DFT results

| compound | symmetry | functional | length of lattice vector a [angstrom] | lattice parameter b [angstrom] | c lattice constant [angstrom] | crystal density [g/cc] | mean nearest-neighbor separation [angstrom] |
|---|---|---|---|---|---|---|---|
| Fr3KBrCl3 | Amm2 | HSE06 hybrid DFT | 4.975 | 14.22 | 10.00 | 4.199 | 3.447 |